Computed values

orthorhombic lanthanum tristannide (LaSn₃) (space group Cmcm), spin-orbit: if heavy by Eliashberg theory (on r2SCAN's linear response, with PBEsol's spin-orbit correction) → r2SCAN superconducting coherence length in the clean limit, including any spin-orbit correction 1620 nm, λ⟨ω²⟩ (r2SCAN, with any SOC correction) 60 meV²
monoclinic LaBi₅O₉ (space group Cm) by r2SCAN+rVV10 → crystallographic density D_x 8.89 g/cm^3, energy relative to competing phases 73 meV per atom, cohesive energy per atom 4.54 eV atom⁻¹
triclinic Tl₅VO₅ (space group P1) by HSE → calculated band gap 2.29 eV
trigonal AlSiAs (space group P3m1) by r²SCAN → formation energy -0.35 eV atom⁻¹
cubic Sc₂TcAl (space group Fm3̄m) by r2SCAN+rVV10 → bulk elastic modulus 117 GPa
Y5SeS4 (space group I4/m) by r²SCAN → crystallographic density D_x 5.00 g/cm^3, energy relative to competing phases 15 meV per atom, cohesive energy per atom 5.70 eV atom⁻¹, total DOS at the Fermi energy 0.45 per eV per atom
orthorhombic CsCuTe₂S₂ (space group P2₁2₁2₁) by r²SCAN → formation energy -0.48 eV atom⁻¹
trigonal erbium oxyselenide (Er₂O₂Se) (space group P3̄m1) by r²SCAN (remark: 4f moments left out) → net magnetic moment μ 0.00 μB per atom
monoclinic tristrontium tellurate (Sr₃TeO₆) (space group P2₁/c) by r²SCAN → formation energy -2.55 eV atom⁻¹
Li2PdH3 (space group Immm) by a search for other structures (r2SCAN, from learned potentials' guesses) → energy of the lowest-lying other polymorph found by crystal structure prediction with respect to the given structure -5 meV per atom
tetragonal Ag₂BeSiTe₄ (space group I4̄) by DD-RSH-CAM with spin-orbit coupling → calculated band gap 1.68 eV
orthorhombic ZnIn₂NF₅ (space group Pmn2₁) by HSE → calculated band gap 1.89 eV